DFT results

Formula	Case	Theory	Remark	Preferred charge state in the p-type limit (Fermi level at the GaAs VBM) [e]	Stable charge state at the CBM of GaAs [e]
interstitial hydrogen near the interface of a HfO2 layer on Ga-terminated GaAs(001)	0.1 Å into the GaAs from interface 2, the lower cation-terminated (001) face of GaAs against HfO2, bonded to 1 O at charge +1, bonded to 1 Ga + 1 Hf at charge -1	TASK	one site in one model; shallow levels aren't counted	1	-1